First-principles data

PbW2O6(100) slab (Fm-3m)
functional: DFT-r2SCAN
surface formation energy: 1.13 J m⁻²

YZrPd6 (Fm-3m), (331) surface
functional: DFT-r2SCAN
surface formation energy: 1.88 J m⁻²

Dy2RhAg (Fm-3m), (111) surface
functional: DFT-r2SCAN
surface formation energy: 1.18 J m⁻²

KYHf3CN4 (P63mc), (10-16) surface
functional: DFT-r2SCAN
remark: may be polar
surface formation energy: 2.09 J m⁻²

OsB(10-10) slab (P-6m2)
functional: DFT-PBEsol
surface formation energy: 3.31 J m⁻²

Rb2HfO3(210) slab (P21)
functional: DFT-r2SCAN
remark: may be polar
surface formation energy: 0.70 J m⁻²

HgGeS(10-1) slab (P21/m)
functional: r2SCAN+rVV10
surface formation energy: 0.26 J m⁻²

Li5AgIn4Al2Te12 (I-4), (103) surface
functional: DFT-r2SCAN
surface formation energy: 0.37 J m⁻²

Ti2MoC3(10-12) slab (P63/mmc)
functional: DFT-r2SCAN
surface formation energy: 2.69 J m⁻²

KSc2Te4(001) slab (P2/m)
functional: DFT-r2SCAN
surface formation energy: 0.19 J m⁻²

Ba6PbO8 (Fm-3m), (100) surface
functional: DFT-r2SCAN
surface formation energy: 0.42 J m⁻²

CsRbCd2Br6(01-18) slab (R32)
functional: r2SCAN+rVV10
surface formation energy: 0.27 J m⁻²

Hg2GeSe4(001) slab (I-42m)
functional: r2SCAN+rVV10
surface formation energy: 0.32 J m⁻²

Cd4Se3S(210) slab (Pmn21)
functional: DFT-r2SCAN
surface formation energy: 0.35 J m⁻²

HfVMo (Imma), (011) surface
functional: DFT-r2SCAN
surface formation energy: 2.77 J m⁻²

Na2Cd3SnO6 (P3112), (11-22) surface
functional: DFT-r2SCAN
surface formation energy: 0.95 J m⁻²

BeZnSnGeAs4 (I-4), (123) surface
functional: DFT-r2SCAN
remark: may be polar
surface formation energy: 0.92 J m⁻²

Ga2SbAs(010) slab (Pna21)
functional: r2SCAN+rVV10
surface formation energy: 0.67 J m⁻²

Nb2VO4(101) slab (Pnnm)
functional: r2SCAN+U
surface formation energy: 1.81 J m⁻²

VRuSi(10-12) slab (P63/mmc)
functional: DFT-r2SCAN
remark: perhaps lowered by a distortion
surface formation energy: 1.92 J m⁻²

ErPdHg (P-62m), (11-21) surface
functional: DFT-r2SCAN
surface formation energy: 1.04 J m⁻²

Fe7Ga5Al19 (R-3), (11-20) surface, no spin
functional: DFT-r2SCAN
remark: may be polar
surface formation energy: 1.61 J m⁻²

LiCaCuGeS4(010) slab (Pc)
functional: DFT-r2SCAN
surface formation energy: 0.26 J m⁻²

Ta6MnFe17Ga8(001) slab (I4mm)
functional: DFT-r2SCAN
surface formation energy: 2.50 J m⁻²

Nb12GaGe3(311) slab (Fm-3)
functional: DFT-r2SCAN
surface formation energy: 2.09 J m⁻²

Li3In2AlTe6(110) slab (I-42d)
functional: DFT-r2SCAN
surface formation energy: 0.35 J m⁻²

NaSrAlTiO5(310) slab (C2)
functional: DFT-r2SCAN
surface formation energy: 1.19 J m⁻²

Si3As4(001) slab (I-42m)
functional: r2SCAN+rVV10
surface formation energy: 0.76 J m⁻²

Pr4W8Si8C3(001) slab (P4/mmm), a different cut
functional: DFT-r2SCAN
surface formation energy: 1.67 J m⁻²

(SF3)(BF4) (P213), (210) surface
functional: r2SCAN+rVV10
surface formation energy: 0.15 J m⁻²

KVCl6(101) slab (I-4)
functional: r2SCAN+rVV10
remark: may be polar
surface formation energy: 0.17 J m⁻²

NaThS2(0001) slab (R-3m)
functional: r2SCAN+rVV10
surface formation energy: 0.65 J m⁻²